1. gas-phase dissociative ionization e⁻ + cyclohexene → C6H9⁺ (SMILES [CH]1C=CCCC1) + H + 2 e⁻: CCSD(T)//ωB97X-D3(BJ) 0 K thermochemical threshold energy 10.60 eV
2. gas-phase dissociative electron attachment e⁻ + GeMeCl3 → GeCl3⁻ + CH3: r2SCAN-D4//ωB97X-D3(BJ) (remark: not checked against measurements) 0 K thermochemical threshold energy -0.66 eV
3. RuF(g) + e⁻ → Ru⁻(g) + F(g): CCSD(T)//ωB97X-D3(BJ) (remark: not checked against measurements; includes a large, rough spin-orbit shift; an atom's spin-orbit lowering may be too small) 0 K thermochemical threshold energy 3.23 eV
4. the gas-phase dissociative ionization e⁻ + NiFCl → NiF + Cl⁺ + 2 e⁻: B2GP-PLYP-D3(BJ)//ωB97X-D3(BJ) (remark: not checked against measurements) 0 K thermochemical threshold energy 16.61 eV